Computed values

Q: What does SevenNet-l3i5 (machine-learned potential) give for Ti6GaAs (space group P-6m2) (-1% isotropic strain within the (0001) plane)?
A: The energy relative to the unstrained cell is 1.756 meV/atom and the mean in-plane stress, positive in tension is -1.819 GPa.

Q: What does PBE give for PbCdGeS4 (space group I-4) (+2.4% isotropic strain within the (001) plane)?
A: The energy relative to the unstrained cell is 2.871 meV/atom and the mean in-plane stress, positive in tension is 0.671 GPa.

Q: What does r2SCAN give for Ge2SeTe (space group Cm) (+1.5% uniaxial strain along [010])?
A: The energy relative to the unstrained cell is 1.198 meV/atom and the uniaxial stress, positive in tension is 0.986 GPa.

Task: estimate the PBEsol result for SiO2 (space group Cc) (+1.2% shear, axes [100] and [010]).
Answer: energy relative to the unstrained cell 0.112 meV/atom and shear stress 0.194 GPa

Q: What does PET-OMat-S+D3(BJ) (machine-learned potential) give for YScGaN3 (space group P3m1) (-0.75% isotropic strain within the (0001) plane)?
A: The energy relative to the unstrained cell is 1.637 meV/atom and the mean in-plane stress, positive in tension is -3.124 GPa.

Task: estimate the SevenNet-l3i5+D3(BJ) (machine-learned potential) result for InY2AlN4 (space group P-4m2) (-0.5% [100] uniaxial strain).
Answer: energy relative to the unstrained cell 0.084 meV/atom and uniaxial stress, positive in tension -0.373 GPa

Q: What does PBE give for SnO2 (space group I4/m) (+1.6% [001] uniaxial strain)?
A: The energy relative to the unstrained cell is 2.634 meV/atom and the uniaxial stress, positive in tension is 3.435 GPa.

Task: estimate the PET-OMat-S (machine-learned potential) result for ordered Hf0.5Ti0.5Si2 (space group Amm2) (+1.5% [100] uniaxial strain).
Answer: energy relative to the unstrained cell 2.202 meV/atom and uniaxial stress, positive in tension 2.996 GPa

Task: estimate the SevenNet-l3i5 (machine-learned potential) result for ordered W0.875Mo0.125 (space group C2/m) (+0.8% [010] uniaxial strain).
Answer: energy relative to the unstrained cell 0.749 meV/atom and uniaxial stress, positive in tension 1.854 GPa

Q: What does MACE-MPA-0 (machine-learned potential) give for ordered Sn0.25Ge0.375Si0.375 (space group Cm) (-1% [100] uniaxial strain)?
A: The energy relative to the unstrained cell is 0.765 meV/atom and the uniaxial stress, positive in tension is -0.995 GPa.

Q: What does PET-OMAD-S (machine-learned potential) give for Zr4Co2In5 (space group P2/m) (+1.5% isotropic strain within the (001) plane)?
A: The energy relative to the unstrained cell is 3.463 meV/atom and the mean in-plane stress, positive in tension is 2.027 GPa.

Task: estimate the SevenNet-l3i5 (machine-learned potential) result for a two-dimensional structure of ordered W0.5Mo0.5Te2 (under an in-plane biaxial strain of +0.75%).
Answer: energy relative to the unstrained cell 0.978 meV/atom and mean in-plane stress, positive in tension 0.552 N/m

Task: estimate the rigid-ion Morse (force field) result for ZrO2 (space group P42/nmc) (+0.8% [100] uniaxial strain) (remark: doubtful).
Answer: energy relative to the unstrained cell 0.738 meV/atom and uniaxial stress, positive in tension 2.664 GPa

Task: estimate the PET-MAD-S 1.6 (machine-learned potential) result for CrMoN2 (space group P-3m1) (+1.5% biaxial strain in the (0001) plane).
Answer: energy relative to the unstrained cell 6.059 meV/atom and mean in-plane stress, positive in tension 6.863 GPa

Q: What does vdW-DF-cx give for In4Te2SeS (space group P3m1) (-1.5% isotropic strain within the (0001) plane)?
A: The energy relative to the unstrained cell is 2.984 meV/atom and the mean in-plane stress, positive in tension is -1.030 GPa.

Task: estimate the PET-MAD-S 1.6 (machine-learned potential) result for ordered Ge0.625Si0.375 (space group Cm) (+3% [100] uniaxial strain).
Answer: energy relative to the unstrained cell 7.483 meV/atom and uniaxial stress, positive in tension 3.717 GPa

Task: estimate the PET-MAD-S 1.6 (machine-learned potential) result for InGa3N2As2 (space group Pm) (+2.25% biaxial strain parallel to (001), zero out-of-plane strain).
Answer: energy relative to the unstrained cell 12.79 meV/atom and mean in-plane stress, positive in tension 4.890 GPa

Q: What does r2SCAN give for a two-dimensional structure of In3GaSe3S (under an in-plane biaxial strain of +0.75%)?
A: The energy relative to the unstrained cell is 0.941 meV/atom and the mean in-plane stress, positive in tension is 0.593 N/m.

Task: estimate the MACE-MPA-0 (machine-learned potential) result for LaFeNi4 (space group P-6m2) (+1.5% isotropic strain within the (0001) plane).
Answer: energy relative to the unstrained cell 3.727 meV/atom and mean in-plane stress, positive in tension 2.608 GPa

Q: What does PET-MAD-S 1.6 (machine-learned potential) give for W2MoSi6 (space group C2/m) (+1.5% biaxial strain in the (001) plane, other dimensions held)?
A: The energy relative to the unstrained cell is 9.334 meV/atom and the mean in-plane stress, positive in tension is 7.182 GPa.

Task: estimate the MACE-MPA-0 (machine-learned potential) result for Ga3AlP3As (space group Cm) (+3% biaxial strain parallel to (010), zero out-of-plane strain).
Answer: energy relative to the unstrained cell 22.21 meV/atom and mean in-plane stress, positive in tension 5.154 GPa

Task: estimate the PBE result for Cs3NbAl2C3 (space group P-62m) (+6.75% shear, axes [1-100] and [11-20]).
Answer: energy relative to the unstrained cell 10.26 meV/atom and shear stress 2.320 GPa

Q: What does PBE give for Ba2YCu3O8 (space group P4/mmm) (-3% isotropic strain within the (001) plane)?
A: The energy relative to the unstrained cell is 23.38 meV/atom and the mean in-plane stress, positive in tension is -10.28 GPa.

Task: estimate the PBEsol result for HfZrGe4Si2O16 (space group C2/m) (-2.25% isotropic strain within the (001) plane).
Answer: energy relative to the unstrained cell 11.84 meV/atom and mean in-plane stress, positive in tension -8.383 GPa

Task: estimate the PBE+D3(BJ) result for MgCdSTe (space group P3m1) (+3% biaxial strain in the (0001) plane).
Answer: energy relative to the unstrained cell 11.10 meV/atom and mean in-plane stress, positive in tension 1.981 GPa

Q: What does PET-OMAD-S (machine-learned potential) give for Ru2CTe (space group Pmn21) (+1.6% isotropic strain within the (001) plane)?
A: The energy relative to the unstrained cell is 5.263 meV/atom and the mean in-plane stress, positive in tension is 3.656 GPa.

Q: What does PET-OMat-S (machine-learned potential) give for BaCu3Ga4 (space group P4/mmm) (+1.5% isotropic strain within the (001) plane)?
A: The energy relative to the unstrained cell is 1.903 meV/atom and the mean in-plane stress, positive in tension is 1.096 GPa.

Task: estimate the PET-MAD-S 1.6 (machine-learned potential) result for WZ AlAs (-1.2% [11-20] uniaxial strain).
Answer: energy relative to the unstrained cell 1.105 meV/atom and uniaxial stress, positive in tension -1.319 GPa

Task: estimate the PET-OMAD-S (machine-learned potential) result for In3V3N8 (space group Pm) (+1.2% isotropic strain within the (001) plane).
Answer: energy relative to the unstrained cell 1.817 meV/atom and mean in-plane stress, positive in tension 1.601 GPa

Task: estimate the PBE result for GeSiCSn (space group P3m1) (+1.6% isotropic strain within the (0001) plane).
Answer: energy relative to the unstrained cell 6.424 meV/atom and mean in-plane stress, positive in tension 3.269 GPa

Q: What does PET-OMat-S (machine-learned potential) give for LaNiSnH2 (space group P63/mmc) (+1.5% [0001] uniaxial strain)?
A: The energy relative to the unstrained cell is 0.706 meV/atom and the uniaxial stress, positive in tension is 0.942 GPa.

Task: estimate the PBEsol result for Al4PSbAs2 (space group I-4) (+0.8% isotropic strain within the (001) plane).
Answer: energy relative to the unstrained cell 0.923 meV/atom and mean in-plane stress, positive in tension 0.801 GPa